With r²SCAN, we obtain for Sr-doped wurtzite Zn0.67Mg0.33O with Sr on 16.7% of cation sites (zero stress, one Zn24Mg16Sr8O48 special quasirandom structure (SQS)) (remark: not checked against measurements) a static relative permittivity ε_r normal to c at constant strain of 8.16 and a static dielectric tensor component ε_33 at fixed strain of 9.04.
Calculations on wurtzite-structure ZnO containing 16.7 at.% lithium and 16.7 at.% gallium relative to total cations (zero stress, one Zn32Li8Ga8O48 special quasirandom structure (SQS)) with LDA (remark: not checked against measurements) yield a static relative permittivity ε_r normal to c at constant strain of 9.26 and a static dielectric tensor component ε_33 at fixed strain of 9.94.
Calculations on wurtzite Zn0.67Mg0.33O doped with Ge (4.17% of cation sites), charge-compensated by cation vacancies (4.17% of cation sites) (zero stress, one Zn28Mg16Ge2O48 special quasirandom structure (SQS)) with HSE06 (remark: not checked against measurements) yield a static relative permittivity ε_r normal to c at constant strain of 7.25 and a static dielectric tensor component ε_33 at fixed strain of 8.56.
Calculations on wurtzite AlN with Fe on 25% of the cation sites (stress-free, one quasi-random Al36Fe12N48 cell) with r²SCAN (remark: an electronic state is unsure) yield a static relative permittivity ε_r normal to c at constant strain of 9.35 and a static dielectric tensor component ε_33 at fixed strain of 11.18.
With PBEsol, we obtain for wurtzite GaN with Ca on 16.7% of the cation sites and Zr on 16.7% of the cation sites ((0001) film at +2% biaxial strain, one quasi-random Ga32Ca8Zr8N48 cell) (remark: not checked against measurements) a static relative permittivity ε_r normal to c at constant strain of 12.85 and a static dielectric tensor component ε_33 at fixed strain of 16.53.